Simulation summary

Task: estimate the r2SCANh result for TiScSr3O6 in R-3c.
Answer: calculated band gap 1.52 eV